Calculated properties

Al on Si's site next to As on Si's site in α-quartz SiO2 (space group P3221) (charge +1, spin 1/2, about C1 symmetry, nucleus: O with 2 Si at 1.60 to 1.63 Å, 2.62 Å from the atom with the most spin) was studied in r2SCAN on HSE06 geometries (remark: HSE06, which gave the structure, may spread the hole too far; in a test radical the isotropic part was over 25% off the all-electron value), where its Fermi contact hyperfine coupling a_iso of ¹⁷O equals -2.75 MHz and its uniaxial hyperfine constant b of the oxygen-17 nucleus (A∥ = a + 2b) equals -5.11 MHz.
Within PBEsol on HSE06 geometries, a C-on-O substitution neighboring a F-on-O substitution (C_{O}–F_{O}) in m-HfO2 (charge +2, spin 1/2, on the O site with 3 Hf at a mean 2.08 Å and the O site with 3 Hf at a mean 2.08 Å, about C1 symmetry, nucleus: O with 1 C at 1.45 Å and 3 Hf at 2.20 to 2.21 Å, 1.45 Å from the atom with the most spin) is found to have a Fermi contact hyperfine coupling a_iso of ¹⁷O of -5.99 MHz, a uniaxial hyperfine constant b of the oxygen-17 nucleus (A∥ = a + 2b) of -12.7 MHz, a CQ(¹⁷O) of -6.79 MHz and an atomic spin population (Voronoi partitioning) of 0.080 electrons.